Simulation summary

crystal & space group & method & volume [Å³ per atom] \\
\hline
In4HgSeTe2 & P2/m & DFT (PBEsol) & 27.3 \\
CsRb3Te2 & P-4m2 & SevenNet-l3i5+D3(BJ) (machine-learned potential) & 52.3 \\